one Bi atom on suspended single-layer 1H-WSe₂ with two adjacent Se2 double vacancies, each an empty column
functional: HSE06+rVV10 on r²SCAN+rVV10 geometries
remark: not checked against measurements; leaving the opening costs more
activation energy for penetration of the sheet from the site where it lands: 1.90 eV